Task: estimate the SevenNet-l3i5 (machine-learned potential) result for Sn$_8$AgCo (C222).
Answer: average volume per atom 24.8 Å3/atom